cubic Ca3Au8 in Im-3m, under 6 GPa pressure by DFT (LDA) → atomic volume 19.7 Å³/atom
Cd8S5Se3 in P3m1 by Stillinger-Weber (force field) → atomic volume 25.9 Å³/atom